DFT results

Task: estimate the DFT-PBEsol result for Ag3CsP2Rb2 (R-3m, #166).
Answer: shear modulus (Hill average) 11.78 GPa, Young's modulus (Hill average) 30.68 GPa, elastic constant C11 41.02 GPa, elastic constant C12 13.30 GPa, elastic constant C13 19.65 GPa and elastic constant C33 47.99 GPa

Q: What does DFT (LDA) give for carbon incorporated on the nitrogen sublattice (C_N) (next to 1 Y and 5 Zr) in N3YZr2 (I4/mmm, #139) (1 out of 15) (remark: doubtful: it includes the strain energy of another functional's geometry)?
A: The substitution energy is 2.5 eV.

Q: What does r²SCAN+rVV10 give for the (001) surface of La2NiAgZn (P21/m) (6.9 Å film)?
A: The surface energy is 1.0 J/m2.

Q: What does EAM (force field) give for the (100) surface of Pt2Au2Cu3 (P-1) (8.1 Å film)?
A: The surface energy is 1.9 J/m2.